When a C atom (in C11H24N3Zr; bonded to 3 H and N; one of 6 alike) of reacted ZrCp(NMe2)3 (turned into C11H24N3Zr (with H from the slab, on O)) on silanol-terminated SiO2 (α-cristobalite, (101) face) with 4.9 single ≡Si–OH sites per nm² (coverage 0.61 per nm²) is calculated with r²SCAN ΔSCF on r²SCAN+rVV10 geometries (remark: its lab check passed, but had no case like this; other products may be lower), the C 1s core-electron binding energy (CEBE) from the adsorbate-free substrate's vacuum level on a scale anchored to one measured line is 291.10 eV.